{"compound": "BaSrSn (001)", "space_group": "Pnma", "method": "PBEsol", "E_vac − E_VBM [eV]": 2.30}
{"compound": "Sr2Pa2O7", "space_group": "P21", "system": "(001) surface", "method": "r2SCAN", "E_vac − E_VBM [eV]": 5.23}